Calculations on a surface Ru atom (bonded to 9 Ru, and to N of the adsorbate; 0.1 Å above the adsorbate-free surface's top heavy atom) beside intact adsorbed SiMe3(NEt2) on clean Ru(0001) surface (surface concentration Γ = 0.99 nm⁻²) with r2SCAN ΔSCF on r2SCAN+rVV10 geometries (remark: its lab check passed, but had no case like this) yield a core-level Ru 3d5/2 binding energy (from the Fermi level, calibrated to one measured line) of 279.71 eV, a core-level Ru 3d5/2 binding-energy shift (relative to the substrate's own line) of -0.29 eV, an initial-state part of the Ru 3d5/2 shift (relative to the substrate's own line) of -0.23 eV and a final-state (screening) part of the Ru 3d5/2 shift (relative to the substrate's own line) of -0.06 eV.
Calculations on a surface Ru atom (bonded to 6 Al and 4 Ru, and to N of the adsorbate; 0.2 Å above the adsorbate-free surface's top heavy atom) beside intact adsorbed N2 on bare RuAl(110) (coverage 1.00 per nm²) with RPBE ΔSCF on r2SCAN+rVV10 geometries (remark: its lab check passed, but had no case like this; its calibration, in a metal, may not carry over) yield a core-level Ru 3d5/2 binding energy (from the Fermi level, calibrated to one measured line) of 279.12 eV.
Calculations on a Ru atom (in C8H10O2Ru; bonded to 6 C, and to 3 Al of the surface) of the adsorbed product of the step Ru(dmbd)(CO)3 → Ru(dmbd)(CO)2* + CO* (dmbd = 2,3-dimethylbutadiene) on clean Al(111) surface (surface concentration Γ = 0.91 nm⁻²) with RPBE ΔSCF on r2SCAN+rVV10 geometries (remark: its lab check passed, but had no case like this; its calibration, in a metal, may not carry over; the product may have lower forms; less sure for a transition metal in a compound) yield a core-level Ru 3d5/2 binding energy (from the Fermi level, calibrated to one measured line) of 281.01 eV.
With PBEsol ΔSCF on r2SCAN+rVV10 geometries, we obtain for the pristine RuO₂ (110) facet (remark: its calibration, in a metal, may not carry over) a core-level Ru 3d5/2 binding energy (interior line, in the bulk, from the Fermi level, calibrated to one measured line) of 280.76 eV.